DFT results

Formula  Space group  System  Functional  Remark  Surface energy [J/m2]  experiment
La$_{4}$Y$_{2}$O$_{9}$  C2/m, #12  (100)-oriented surface, 13.5 Å thick  LDA  doubtful: it includes the strain energy of another functional's geometry  1.60  -
VN  P6$_{3}$/mmc, #194  (10$\bar{1}$0)-oriented surface, 9.5 Å thick  LDA  doubtful: it includes the strain energy of another functional's geometry  2.54  -
TiFe$_{3}$Co$_{2}$  Cmmm, #65  (100)-oriented surface, 8.0 Å thick  PBE  doubtful  2.29  -
KMgSb  P6$_{3}$mc, #186  (10$\bar{1}$0)-oriented surface, 4.2 Å thick  MACE-MPA-0 (machine-learned potential)  -  0.43  -
PbSiGe2  R3m  (11-20) surface, 12.7 Å film  LDA  doubtful: it includes the strain energy of another functional's geometry  0.75  -
CoPdSi$_{2}$  P2$_{1}$/m, #11  (010)-oriented surface, 8.2 Å thick  PBE  -  1.76  -
ZrB$_{12}$  Fm$\bar{3}$m, #225  (001)-oriented surface, 11.1 Å thick  PET-MAD-S 1.6 (machine-learned potential)  -  3.73  -
SrBi$_{3}$  Pm$\bar{3}$m, #221  (111)-oriented surface, 8.6 Å thick  vdW-DF-cx  -  0.60  -
white tin (Sn)  -  (110)-oriented surface, 6.3 Å thick  LDA  -  0.79  Sn (I41/amd): mean surface energy = 0.673 J/m² (at melting point, in vacuum, zero creep)
Sn2CGe  R3m  (11-20) surface, 7.8 Å film  PBE  doubtful: it includes the strain energy of another functional's geometry  0.48  -
CsAlBr4  Pnma  (100) surface, 12.6 Å film  PBEsol  -  0.09  -
cubic CdSe  F$\bar{4}$3m, #216  (110)-oriented surface, 8.8 Å thick  SevenNet-l3i5 (machine-learned potential)  -  0.27  -
Mg6SiGe2  Immm  (100) surface, 6.8 Å film  PBE  -  0.82  -
InAlO3  C2/m  (100) surface, 12.8 Å film  PBEsol+D3(BJ)  doubtful: it includes the strain energy of another functional's geometry  0.79  -
PdPtSbI  P3m1  (11-20) surface, 6.3 Å film  PBEsol  doubtful: it includes the strain energy of another functional's geometry  0.48  -
orthorhombic SrZrO$_{3}$  Pnma, #62  (100)-oriented surface, 11.6 Å thick  PBEsol  -  1.25  -